Mg replacing Sc in ScCs<sub>2</sub>Cl<sub>5</sub> (space group P4/mmm, no. 123) (1 out of 4) was studied in PBEsol, where its substitution energy E<sub>sub</sub> equals 3.91 eV.

W substituting for Cr in CrFe2Al (space group P4/mmm) (1 in 8) was studied in r2SCAN (remark: doubtful: the cells may be in different spin or electronic states, so their differences needn't come from the stated change), where its substitution energy E<sub>sub</sub> equals -0.85 eV.

Within r2SCAN+rVV10, Cu replacing Mn in MnMgC<sub>2</sub>O<sub>6</sub> (space group R-3, no. 148) (1 out of 4) (remark: doubtful: the run may have ended in a false, metastable or unconverged electronic or spin state) is found to have a substitution energy E<sub>sub</sub> of 3.40 eV.

Within SevenNet-0 (machine-learned potential), Pt replacing Ru in Ru<sub>2</sub>Sc<sub>3</sub>Mg (space group P4/mmm, no. 123) (1 out of 8) is found to have a substitution energy E<sub>sub</sub> of -1.68 eV.

Sb replacing Te in Mg<sub>3</sub>Se<sub>2</sub>Te (space group Cc, no. 9) (1 out of 8) was studied in optB88-vdW (remark: doubtful: it includes the strain energy of another functional's geometry), where its substitution energy E<sub>sub</sub> equals 2.39 eV.

Within r2SCAN, Sb replacing Se (next to 1 Cu and 2 In) in AlIn<sub>4</sub>CuSe<sub>8</sub> (space group P-42m, no. 111) (1 out of 16) is found to have a substitution energy E<sub>sub</sub> of 1.61 eV.

Within MACE-MPA-0 (machine-learned potential), Sr replacing Ca (14-fold site) in Ca<sub>5</sub>As<sub>3</sub> (space group P6<sub>3</sub>/mcm, no. 193) (1 out of 20) is found to have a substitution energy E<sub>sub</sub> of 0.21 eV.

Mn replacing Ru (8-fold site) in Zn<sub>8</sub>Ru<sub>3</sub>Y<sub>3</sub> (space group C2/m, no. 12) (1 out of 6) was studied in r2SCAN, where its substitution energy E<sub>sub</sub> equals -0.24 eV.

Within r2SCAN, Sr replacing Y in Al<sub>6</sub>Y (space group P4/nbm, no. 125) (1 out of 4) is found to have a substitution energy E<sub>sub</sub> of 1.05 eV.

Within HSE06, Se replacing S (3-fold site) in Mn<sub>3</sub>LiS<sub>4</sub>F<sub>2</sub> (space group P-3m1, no. 164) (1 out of 12) (remark: doubtful: it includes the strain energy of another functional's geometry) is found to have a substitution energy E<sub>sub</sub> of 0.11 eV.

Ga replacing Cu in ZnCu<sub>2</sub>Au (space group Pmmm, no. 47) (1 out of 16) was studied in PBEsol, where its substitution energy E<sub>sub</sub> equals -0.06 eV.

Within vdW-DF2, As replacing Te (next to 4 Cd) in ordered Cd<sub>0.6</sub>Hg<sub>0.4</sub>Te (space group Cm, no. 8) (1 out of 15) (remark: doubtful: it includes the strain energy of another functional's geometry) is found to have a substitution energy E<sub>sub</sub> of 1.29 eV.

Within HSE06, Nb substituting for Ti (13-fold site) in Ti9In3O2 (space group P-3m1) (1 in 18) is found to have a substitution energy E<sub>sub</sub> of 0.01 eV.

Ti replacing Cr in CrNaRb<sub>2</sub>Cl<sub>6</sub> (space group Fm-3m, no. 225) (1 out of 4) was studied in r2SCAN (remark: doubtful: it includes the strain energy of another functional's geometry), where its substitution energy E<sub>sub</sub> equals -1.47 eV.

Cr at a substitutional site in iridium (1 out of 27) was studied in MACE-MPA-0 (machine-learned potential), where its substitution energy E<sub>sub</sub> equals -0.80 eV.

Within r2SCAN+D3(BJ)-ATM, Ga replacing Zn (site 2 of 3) in ordered Mg<sub>0.375</sub>Cd<sub>0.25</sub>Zn<sub>0.375</sub>Se (space group Pm, no. 6) (1 out of 6) is found to have a substitution energy E<sub>sub</sub> of 1.34 eV.